Calculated properties

| formula | symmetry | system | theory | remark | result |
|---|---|---|---|---|---|
| Cu₁₃Pd₂ | P1̄ | neutral Cu monovacancy (site 4 of 7), simulation box of 30 atoms | r²SCAN | - | density of electronic states g(E) within roughly 0.4 eV on either side of the Fermi level 0.304 states/eV per atom |
| BiPd₂La₂ | P4/mbm | neutral La monovacancy, simulation box of 30 atoms | HISS | - | density of electronic states g(E) within roughly 0.4 eV on either side of the Fermi level 0.463 states/eV per atom |
| NbSn3S8 | P3m1 | - | rev-vdW-DF2 | - | density of electronic states g(E) within roughly 0.4 eV on either side of the Fermi level 0.206 states/eV per atom |
| SnHfS₂ | R3̄m | neutral Hf monovacancy, simulation box of 36 atoms | HSE | - | density of electronic states g(E) within roughly 0.4 eV on either side of the Fermi level 0.292 states/eV per atom |
| Sn₂Ag₃Cu₃ | Pmm2 | - | r²SCAN+rVV10 | - | density of electronic states g(E) within roughly 0.4 eV on either side of the Fermi level 0.251 states/eV per atom |
| Pt₂Mg₄CaSr | Pm | - | AM05 | - | density of electronic states g(E) within roughly 0.4 eV on either side of the Fermi level 0.527 states/eV per atom |
| Al₃Fe₅B₂ | P4/mbm | - | r²SCAN | doubtful | density of electronic states g(E) within roughly 0.4 eV on either side of the Fermi level 0.547 states/eV per atom; spin polarization near EF -43.60 %; elastic stiffness c11 156.8 GPa; elastic stiffness c12 190.3 GPa; elastic stiffness c13 126.1 GPa; elastic stiffness c33 235.5 GPa |
| CsCl-type RuV | - | Mn incorporated on the vanadium sublattice, x_Mn = 25% | HISS | doubtful: the cells may be in different spin or electronic states, so their differences needn't come from the stated change | density of electronic states g(E) within roughly 0.4 eV on either side of the Fermi level 0.408 states/eV per atom |
| Zr₂Hf₃Se₇Te₃ | P3m1 | I incorporated on the Se sublattice (site 6 of 7), substituted fraction x = 1/21 | r²SCAN+SOC | - | density of electronic states g(E) within roughly 0.4 eV on either side of the Fermi level 0.238 states/eV per atom |
| Ti5NbC2N4 | P3m1 | neutral N vacancy (site 1 of 4), 48-atom cell | GGA-PBEsol | - | density of electronic states g(E) within roughly 0.4 eV on either side of the Fermi level 0.345 states/eV per atom |
| MoW₂HfSi₇As | Amm2 | short dopant–dopant distance | HSE | - | density of electronic states g(E) within roughly 0.4 eV on either side of the Fermi level 0.216 states/eV per atom |
| Sr2Cu | C2/m | neutral Cu vacancy, 36-atom cell | GGA-PBEsol | - | density of electronic states g(E) within roughly 0.4 eV on either side of the Fermi level 0.853 states/eV per atom |